Calculated properties

With DFT-PBEsol, we obtain for Zr8AgAuIn2 (C2/m) (+2% (001) biaxial strain) (remark: doubtful) an energy relative to the unstrained cell of 6.744 meV/atom.

Calculations on MgZnHgO3 (P2/m) (under uniaxial strain of -1% in the [001] direction) with DFT (r2SCAN) yield an energy relative to the unstrained cell of 0.206 meV/atom and a uniaxial stress, positive in tension of -0.558 GPa.

With DFT-PBEsol, we obtain for CdMg3ZnS2Te3 (Cm) (-2.4% biaxial strain in the (001) plane) an energy relative to the unstrained cell of 5.882 meV/atom and a mean in-plane stress, positive in tension of -1.422 GPa.

Calculations on normal spinel magnesium aluminate (under uniaxial strain of -1.2% in the [111] direction) with rigid-ion Morse (force field) yield an energy relative to the unstrained cell of 1.283 meV/atom and a uniaxial stress, positive in tension of -3.636 GPa.

With DFT-PBEsol, we obtain for B3 aluminum antimonide (+2% (111) biaxial strain) an energy relative to the unstrained cell of 7.974 meV/atom and a mean in-plane stress, positive in tension of 2.200 GPa.

With DFT-PBEsol, we obtain for silica (C222_1) (under uniaxial strain of +1.5% in the [001] direction) an energy relative to the unstrained cell of 0.421 meV/atom and a uniaxial stress, positive in tension of 0.568 GPa.

Calculations on In2Ga4NP4As (P1) (+1% (100) biaxial strain) with DFT (r2SCAN) yield an energy relative to the unstrained cell of 2.007 meV/atom and a mean in-plane stress, positive in tension of 1.547 GPa.

With DFT (LDA), we obtain for ordered In0.8Ga0.2Sb (Imm2) (-1.2% (001) biaxial strain) an energy relative to the unstrained cell of 2.018 meV/atom and a mean in-plane stress, positive in tension of -0.848 GPa.